Calculated properties

DFT (r2SCAN) run on tetragonal Y2ScAs2 in P4/mbm finished: ε″ (interband, 3 eV) = 12, ε″ (interband, 5 eV) = 11
DFT (r2SCAN) run on orthorhombic Ca4NiZn3 in Pmm2 finished: ε″ (interband, 0.5 eV) = 78, ε″ (interband, 0.75 eV) = 39, ε″ (interband, 1 eV) = 25, ε″ (interband, 1.25 eV) = 17, ε″ (interband, 1.5 eV) = 14, ε″ (interband, 2 eV) = 9.8
DFT (r2SCAN) run on Y5Ru2In2 in Cmce finished: ε″ (interband, 0.5 eV) = 87, ε″ (interband, 0.75 eV) = 62, ε″ (interband, 1 eV) = 42, ε″ (interband, 1.25 eV) = 36, ε″ (interband, 1.5 eV) = 28, ε″ (interband, 2 eV) = 17
DFT (r2SCAN) run on orthorhombic SrPdGa in Pbcm finished: ε″ (interband, 0.5 eV) = 52, ε″ (interband, 0.75 eV) = 45, ε″ (interband, 1 eV) = 33, ε″ (interband, 1.25 eV) = 25, ε″ (interband, 1.5 eV) = 21, ε″ (interband, 2 eV) = 18
DFT (r2SCAN) run on tetragonal CuGaAl in P4/nmm finished: ε″ (interband, 3 eV) = 18, ε″ (interband, 5 eV) = 5.5
DFT (r2SCAN) run on tetragonal Mg2RhPt3Si4 in P-4m2 finished: ε″ (interband, 0.5 eV) = 70, ε″ (interband, 0.75 eV) = 39, ε″ (interband, 1 eV) = 34, ε″ (interband, 1.25 eV) = 25, ε″ (interband, 1.5 eV) = 23, ε″ (interband, 2 eV) = 19
DFT (r2SCAN) run on hexagonal LaAuZn in P-6m2 finished: ε″ (interband, 3 eV) = 6.4, ε″ (interband, 5 eV) = 6.6
DFT (r2SCAN) run on orthorhombic Cu8ZnIn2 in Immm finished: ε″ (interband, 0.5 eV) = 121, ε″ (interband, 0.75 eV) = 46, ε″ (interband, 1 eV) = 21, ε″ (interband, 1.25 eV) = 16, ε″ (interband, 1.5 eV) = 9.3, ε″ (interband, 2 eV) = 5.5
DFT (r2SCAN) run on orthorhombic NiZn2 in Pnma finished: ε″ (interband, 3 eV) = 15, ε″ (interband, 5 eV) = 7.1
DFT (r2SCAN) run on tetragonal Y2Rh3PtGe4 in P-4m2 finished: ε″ (interband, 3 eV) = 9.1, ε″ (interband, 5 eV) = 7.4
DFT (r2SCAN) run on trigonal HfTiC in P3m1 finished: ε″ (interband, 0.5 eV) = 31, ε″ (interband, 0.75 eV) = 34, ε″ (interband, 1 eV) = 33, ε″ (interband, 1.25 eV) = 11, ε″ (interband, 1.5 eV) = 16, ε″ (interband, 2 eV) = 9.9
DFT (r2SCAN) run on Zr4CN3 in Pm-3m finished: ε″ (interband, 0.5 eV) = 74, ε″ (interband, 0.75 eV) = 15, ε″ (interband, 1 eV) = 5.2, ε″ (interband, 1.25 eV) = 3.0, ε″ (interband, 1.5 eV) = 2.8, ε″ (interband, 2 eV) = 1.7